| compound | symmetry | theory | result |
|---|---|---|---|
| TiTa2Ir9 | P4/mmm | r²SCAN | formation energy -0.77 eV/atom |
| Ca3Pa2MgP6 | C2/m | r²SCAN shifted to the HSE06 gap | computed onset above band gap 0.20 eV; onset of direct absorption at 10 per μm 1.86 eV; direct absorption at 589 nm 38 per μm; efficiency of an ideal solar cell 0.5 μm thick by direct absorption 25.6 % |
| LiBiB2O5 | C2/c | HSE | computed band gap 4.81 eV |
| MgHfPd2Cu2Al2 | P-4m2 | r²SCAN | width of hyperbolic range 0.00 eV; mean interband ε2 from 800 to 2500 nm 33 |
| La4In2S | C2/m | r²SCAN | plasma frequency 1.91 eV; rms Fermi velocity 2.33 ×10⁵ m/s; resistivity times mean free path 33.3 ×10⁻¹⁶ Ω m²; lowest plasma frequency 1.15 eV; highest plasma frequency 2.76 eV; resistivity times mean free path along best axis 16.8 ×10⁻¹⁶ Ω m² |
| NiScGaO4 | Imma | r²SCAN+U | Curie Weiss temperature -14 K |
| CrW2O6 | P3 | r²SCAN+U | energy above hull 40 meV/atom; density 8.74 g/cm³ |
| Sc3PtCu2 | P-3m1 | r²SCAN | states at the Fermi level per eV per atom of its element (Sc 3d) 0.70; states at the Fermi level per eV per atom of its element (Pt 5d) 0.18; states at the Fermi level per eV per atom of its element (Cu 3d) 0.12 |